Computed values

O2Pt, two-dimensional crystal, bilayer, 180° twist, O on top of O
functional: DFT-PBE
electron affinity (EA): 5.4 eV